Simulation summary

Formula  Space group  Functional  Result  observed
SnPb<sub>3</sub>Ge<sub>4</sub>  P3m1  DFT (PBE)  mass density 6.593 g/cc; mean NN distance 2.720 Å; length of lattice vector a 4.500 Å; lattice constant c 29.61 Å; mean Pb-site bond distance (CN = 4) 2.784 Å  -
Cd2SbBr  P3m1  DFT (PBEsol)  mass density 5.200 g/cc; mean NN distance 2.771 Å; length of lattice vector a 4.708 Å; lattice constant c 7.097 Å; d<sub>avg</sub> (Cd site to first-shell neighbours) 2.811 Å  -
Co3RuSi4  R3  DFT (PBEsol)  mass density 7.209 g/cc; mean NN distance 2.307 Å; length of lattice vector a 6.319 Å; lattice constant c 7.797 Å; mean Ru-site bond distance (CN = 13) 2.586 Å  -
Mg2Cd4S3Se3  P3m1  r2SCAN meta-GGA  mass density 4.378 g/cc; mean NN distance 2.545 Å; length of lattice vector a 4.208 Å; lattice constant c 20.56 Å; mean Cd-site bond distance (CN = 4) 2.585 Å  -
LaInTe<sub>3</sub>  P3m1  PBE+D3(BJ)  mass density 5.705 g/cc; mean NN distance 2.941 Å; length of lattice vector a 4.565 Å; lattice constant c 10.27 Å; mean In-site bond distance (CN = 4) 2.864 Å  LaInTe3 (hexagonal): density 6.89 g/cm³ (X-ray density)
PbNdV2O5  P4/mmm  DFT (PBEsol)  mass density 8.265 g/cc; mean NN distance 2.080 Å; length of lattice vector a 3.842 Å; lattice constant c 7.259 Å; mean Pb-site bond distance (CN = 12) 2.787 Å  -
HfVN2  P-6m2  DFT (PBE)  mass density 10.46 g/cc; mean NN distance 2.146 Å; length of lattice vector a 2.968 Å; lattice constant c 5.355 Å; mean V-site bond distance (CN = 6) 2.116 Å  -
NaFe<sub>2</sub>S<sub>4</sub>  P2/m  DFT (PBE)  mass density 3.350 g/cc; mean NN distance 2.369 Å; length of lattice vector a 5.637 Å; b-axis lattice constant 3.393 Å; lattice constant c 6.813 Å; conventional-cell β 90.51 degrees  -